First-principles data

At the r2SCAN level, a periodically ordered alloy containing 1 Co_Ru per 16 Ru lattice sites in Ru [P6$_3$/mmc, No. 194] (neutral Ru15Co cell of symmetry P-6m2, in tension along [0001], other stresses relaxed) shows a true tensile stress (at 10% tensile strain) of 35.7 GPa and a true tensile stress (at 12.5% tensile strain) of 34.6 GPa.